Formula, Space group, Case, Functional, Remark, Result
Pd4Au2Cu5, C2/m, -, HSE06, -, density of states within about 0.4 eV of the Fermi level 0.238 states/eV per atom
Sr2RuZnO6, C2/m, "Al on the Zn site, 1 of 4 replaced", r2SCAN+D3(BJ), -, density of states within about 0.4 eV of the Fermi level 0.291 states/eV per atom; spin polarisation near the Fermi level 95.35 %; net spin moment of the cell 9 μB; largest spin moment on one atom 1.347 μB
Ag3SnSe4, I-42m, "Cd on the Ag site (site 2 of 2), 1 of 12 replaced", HSE06, -, density of states within about 0.4 eV of the Fermi level 0.440 states/eV per atom
hcp Co, P63/mmc, "Ti substituting for Co, 6.25% Ti", r2SCAN, doubtful, density of states within about 0.4 eV of the Fermi level 0.834 states/eV per atom; spin polarisation near the Fermi level -62.05 %; net spin moment of the cell 24.16 μB; largest spin moment on one atom 1.869 μB
Mg2AuIn, P4/mmm, -, HSE06, -, density of states within about 0.4 eV of the Fermi level 0.311 states/eV per atom
V, Im-3m, -, MS-B86bl, -, density of states within about 0.4 eV of the Fermi level 1.635 states/eV per atom
h-TiAl2, -, "Sb on the Ti site, 1 of 12 replaced", MVS, -, density of states within about 0.4 eV of the Fermi level 0.436 states/eV per atom
Sc6PtP2Se3, P-1, -, HSE06, -, density of states within about 0.4 eV of the Fermi level 0.381 states/eV per atom
Ta6Cr5Mn, Immm, -, rMS-RPBEl, -, density of states within about 0.4 eV of the Fermi level 0.953 states/eV per atom
Mo2CSi, P-6m2, -, r2SCAN, -, density of states within about 0.4 eV of the Fermi level 0.461 states/eV per atom
ZrTiPdIn, P4mm, "neutral antisite Ti on the In sublattice, 32 atoms/cell", PBEsol, -, density of states within about 0.4 eV of the Fermi level 1.070 states/eV per atom
BaPd2P, I41/amd, -, rMS-RPBEl, -, density of states within about 0.4 eV of the Fermi level 0.373 states/eV per atom
TaSiTe, P4/nmm, -, N12, -, density of states within about 0.4 eV of the Fermi level 0.448 states/eV per atom
SnSi3, Pm, "Pb substituting for Sn (site 3 of 3), 1 in 6", r2SCAN+SOC, -, density of states within about 0.4 eV of the Fermi level 0.131 states/eV per atom
cubic perovskite potassium trifluorocuprate(II), -, -, r2SCAN, -, density of states within about 0.4 eV of the Fermi level 0.343 states/eV per atom
Hf2InN, R-3m, "S substituting for N, 1 in 7", HSE06, -, density of states within about 0.4 eV of the Fermi level 0.318 states/eV per atom